DFT results

[HISS] V_Si near the interface of SiO2 on the 4H polytype of SiC, (11-20) face, 5.3 Å into the 4H-SiC from interface 1, at a site bonded to 4 C (remark: one site in one model; the same calculation in HSE06 missed its lab check): effective correlation energy U_eff at charge state -2 = 0.34 eV, effective correlation energy U_eff at charge state -3 = 0.59 eV
[DD-r2SCAN] monoclinic HfO2, defect pair of silicon on the hafnium site and tungsten on the hafnium site, net spin 1 μB at charge +1 and 2 μB at charge 0, in a metastable form at charge 0 (remark: such values missed their lab check): FWHM at 0 K of the luminescence from electron capture by a centre of charge +1 = 0.57 eV